Computed values

V_O near the a-Al₂O₃/β-Ga₂O₃(2̄01) interface, 3.1 Å into the amorphous Al2O3 from interface 1, total charge +1, reaction: H in the O vacancy → the vacancy + H on a nearby anion / HSE (remark: one path at one site in one model; not checked against measurements) / reverse energy barrier: 0.18 eV
DB_N (back bonds to two Ga and one Al) near the interface of Al₂O₃ with (0001)-oriented Al₀.₂₅Ga₀.₇₅N, 1.1 Å into the Al0.25Ga0.75N from interface 2, the N face, (000-1), of Al0.25Ga0.75N against Al2O3, total charge 0, reaction: N• + H2 → N-H + H / HSE (remark: one path at one site in one model; a doubtful saddle; no saddle lies above both ends; not checked against measurements) / reverse energy barrier: 0.61 eV
ScF₃(100) (5-fold-coordinated site), ligand transfer F* + HCl → Cl* + HF, which hands Cl to a top Sc atom (originally bonded to 5 F), simulation cell with a 1.62 nm² cross-section parallel to the surface / ωB97M-V//r2SCAN+rVV10 (remark: r2SCAN+rVV10 missed its lab check on barriers; a barrierless path may exist; a higher saddle may lie on the way; a lower path may exist; the saddle covers only a later part of the step; the saddle covers only part of the step; the saddle may be that of another motion) / reverse reaction barrier with the products still adsorbed: 0.12 eV
α-cristobalite SiO2(101) with 2.4 OSiMe3 and 2.4 OH per nm², etch step (*O)Si(CH3)3 + FNO(g) → (*O)SiF(CH3)2 + CH3(NO)(g) (FNO replacing CH3), 1.63 nm² cell / RPBE//r2SCAN+rVV10 (remark: r2SCAN+rVV10 missed its lab check on barriers; a lower path may exist; a structure isn't fully relaxed) / reverse reaction barrier with the products still adsorbed: 3.42 eV